Computed values

PBEsol ΔSCF on r2SCAN+rVV10 geometries gives a Cl atom (bonded to Al, and to Hf of the surface; accepting an H bond from O) of intact adsorbed AlMeCl2 on monoclinic HfO2(-111) hydroxylated to 2.3 bridged and 2.3 terminal OH groups/nm² (adsorbed at a surface density of 0.76 × 10¹⁴ per cm²) (remark: its lab check passed, but had no case like this; a bond of the surface opens) a BE(Cl 2p3/2) relative to E_vac of the surface prior to adsorption (single-line experimental calibration) of 204.17 eV.

r2SCAN ΔSCF on r2SCAN+rVV10 geometries gives a Cl atom (bonded to 3 W of the surface; one of 3 alike) of reacted WOCl4 (split into ClOW (on W) and 3 × Cl (on W)) on bare W(110) slab (adsorbed at a surface density of 0.88 × 10¹⁴ per cm²) (remark: its lab check passed, but had no case like this; other products may be lower) an E_B(Cl 2p3/2) (E_F = 0, calibrated to one experimental line) of 199.53 eV.